Calculated properties

According to r2SCAN with HSE06's shift, melt-quenched amorphous TiO2–La2O3–ZrO2–WO3 (36 mol% TiO2, 16.3 mol% La2O3, 27.9 mol% ZrO2, 19.8 mol% WO3) (remark: a learned potential made the glass) has a calculated Tauc gap of 4.228 eV and a refractive index at 633 nm of 2.153.

According to r2SCAN+rVV10, melt-quenched amorphous C52H23Si25 (density 2.574 g/cm³) (remark: a learned potential made the glass; this method failed its lab check; its conductivities tend to be low) has a Allen-Feldman thermal conductivity (600 K) of 1.31 W/(m K).

At the r2SCAN+rVV10 level, melt-quenched amorphous Ta2O5–TiO2–La2O3–Nb2O5 (40.3 mol% Ta2O5, 38.7 mol% TiO2, 12.1 mol% La2O3, 8.9 mol% Nb2O5) (remark: a learned potential made the glass) shows a Cahill-Pohl minimum thermal conductivity at 300 K of 0.82 W/(m K), a Cahill-Pohl minimum thermal conductivity at high temperature of 0.89 W/(m K), a longitudinal speed of sound of 4.44 km/s and a transverse speed of sound of 2.32 km/s.

At the r2SCAN+rVV10 level, melt-quenched amorphous HfO2–ZrO2–Al2O3–TiO2 (54.8 mol% HfO2, 26.9 mol% ZrO2, 7.5 mol% Al2O3, 10.8 mol% TiO2) (remark: a learned potential made the glass) shows a density of 7.35 g/cm³.

According to r2SCAN+rVV10, melt-quenched amorphous In10Se19S71 (at.%) (remark: a learned potential made the glass) has a harmonic heat capacity (100 K) of 0.292 J/(g K), a harmonic heat capacity (150 K) of 0.365 J/(g K), a harmonic heat capacity (200 K) of 0.410 J/(g K), a harmonic heat capacity (250 K) of 0.438 J/(g K), a harmonic heat capacity (300 K) of 0.456 J/(g K) and a harmonic heat capacity (400 K) of 0.476 J/(g K).

At the r2SCAN+rVV10 level, melt-quenched amorphous In2O3-Al2O3 (molar ratio 60:40) (remark: a learned potential made the glass) shows a harmonic heat capacity (500 K) of 0.529 J/(g K) and a harmonic heat capacity (600 K) of 0.549 J/(g K).

According to r2SCAN, a substitutional titanium impurity at the gallium site in melt-quenched amorphous O60Ga40 (mean over sites, E_F = E_V, reference phases ω-Ti and α-Ga) (remark: the same calculation in HSE06 failed its lab check; a learned potential made the glass; only 1 of 6 sites gave a value) has a formation energy (charge -1) of 1.31 eV.

At the r2SCAN+rVV10 level, melt-quenched amorphous Sb5Te47S48 (at.%) (remark: a learned potential made the glass) shows a harmonic heat capacity (500 K) of 0.299 J/(g K) and a harmonic heat capacity (600 K) of 0.301 J/(g K).